compound & space group & system & functional & average volume per atom [Å³/atom] \\
\hline
GaAlSc₂SiO₈ & Cm & +1% equibiaxial strain in (010) & DFT-PBEsol & 11 \\
Ti₂SrCaO₆ & P4/mmm & under 1.5 GPa & DFT (r2SCAN) & 12 \\
Sr2PbZrO6 & Fm-3m & - & DFT (r2SCAN) & 15 \\
Sn₈AuCo & C222 & - & MACE-MPA-0 (machine-learned potential) & 24 \\